| crystal | symmetry | system | theory | remark | Mo 3d core-level shift (CLS) referenced to the ideal bulk crystal [eV] |
|---|---|---|---|---|---|
| 2H-MoS2 | P63/mmc | C on S's site next to C on S's site, 2H polytype, at the measured lattice, charge -2, atom: Mo with 2 C at 2.03 Å and 4 S at 2.39 Å, 2.0 Å from the defect | HSE06 ΔSCF on r²SCAN geometries | such values missed their lab check, which had only other elements | -1.25 |